At the DFT-r2SCAN level, Mo substituting for Hf (next to 3 C and 3 N) in Hf2ZrCN2 (P3m1) (1 in 8) shows a substitutional energy of 2.7 eV.

According to SevenNet-l3i5 (machine-learned potential), N_O (next to 4 Mg and 2 Zn) in monoclinic Mg₅ZnO₆ (C2/m, no. 12) (1 of 12 replaced) has a substitutional energy of 5.0 eV.

At the DFT-PBEsol level, Sb_Ge in tetragonal GeFe₂O₄ (I4₁/amd, no. 141) (1 of 4 replaced) shows a substitutional energy of 1.8 eV.

At the DFT-PBE level, Rb substituting for Sr in cubic SrTiO3 (Pm-3m) (1 in 8) (remark: doubtful) shows a substitutional energy of 4.8 eV.